RuAl (Pm-3m), Cu migration by the vacancy mechanism, on Al's site, paired with a vacancy of Al, rich limits set by the pure elements or spontaneous vacancies, ignoring other compounds by PBEsol on r2SCAN geometries (remark: the same calculation in r2SCAN missed its lab check; a structure wasn't relaxed in its final electronic state; an upper bound; the vacancy wasn't relaxed in its final electronic state; diffusion in real samples may be far faster) => diffusion activation energy at the equilibrium vacancy concentration under Ru-rich conditions 5.64 eV, diffusion activation energy at the equilibrium vacancy concentration under Al-rich conditions 6.89 eV
oxidation by aqueous H2O2 of the Ge–H bond in SiGe modeled as a GeH(SiH3)(OH)–H cluster, etchant conc. 1 M, single-step oxidation, 3 added explicit H₂O by ωB97M-V/SMD//B3LYP-D4 (remark: this method missed its lab check; probably too high, as this functional overestimates saddles with a long O-O bond) => electronic energy of the transition state relative to the separated reactants (Ge-O forms, H-O forms, Ge-H breaks, O-O breaks and 4 H transfers) 114.9 kJ/mol
chlorine incorporated in place of oxygen in an amorphous In-Ga-O network (In-to-Ga ratio of 1 to 5), Ga–O bond distances of 1.83, 1.95 and 1.95 Å at this oxygen site before the defect is introduced by DD-PBE0 (remark: a learned potential made the glass; not checked against measurements; one site in one model) => (−1/+1) thermodynamic transition level below the conduction band edge -0.02 eV
Co(CH2CHCH2)(CO)2* → Co(CO)2* + CH2CHCH2* on Al/Co-terminated CoAl(110) by r2SCAN+rVV10//rev-vdW-DF2 (remark: the same calculation in rev-vdW-DF2 missed its lab check; the energy of spin polarization is rev-vdW-DF2's; no saddle was found on the path; the slab's lower magnetic state isn't used) => E_max(proposed path) − E(adsorbed reactant) 0.90 eV